Calculated properties

We ran r2SCAN+rVV10 on Be1 Hg1 Te2 (I-42d) and found that its shear modulus is 25 GPa and its Young's modulus is 64 GPa.
We ran r²SCAN on Zn15Hf16OsO48 (P1) and found that its shear modulus is 79 GPa and its Young's modulus is 206 GPa.
We ran r²SCAN on Zr<sub>3</sub>Sn (Pm-3m) and found that its shear modulus is 41 GPa and its Young's modulus is 108 GPa.
When RbKHf6Ti9C12O6 (P-31m) is calculated with r²SCAN, the shear modulus is 100 GPa and the Young's modulus is 250 GPa.
When SrIn2S4 (Fddd) is calculated with r2SCAN+rVV10, the shear modulus is 21 GPa and the Young's modulus is 54 GPa.
We ran r²SCAN on Mg<sub>4</sub>SnTaN<sub>6</sub> (C2) and found that its shear modulus is 108 GPa and its Young's modulus is 270 GPa.
When NaBiS<sub>2</sub> (sodium bismuth sulfide) (C2/c) is calculated with r2SCAN+rVV10, the shear modulus is 25 GPa and the Young's modulus is 60 GPa.
When LaNbO<sub>4</sub> (lanthanum niobate) (P2<sub>1</sub>/c) is calculated with r2SCAN+rVV10, the shear modulus is 62 GPa and the Young's modulus is 161 GPa.